[rev-vdW-DF2] MoCo2Au2 (P-3m1): mean atomic volume = 14.6 Å3/atom
[GGA-PBEsol] KLaIn2I5Cl (P1, No. 1): total (electronic + ionic) dielectric constant = 11.1